Calculated properties

LDA gives MgHg2S3 [Cm] (Cm order) a mean atomic volume of 23.9 Å^3/atom.